Calculated properties

r2SCAN+U run on Mn2ZrSnO6 (R3), at T = 600 K finished: cubic forces at classical thermal displacements percent of harmonic = 22, four phonon percent of heat carrying phonons scattering = 14, tunnelling percent of conductivity = 20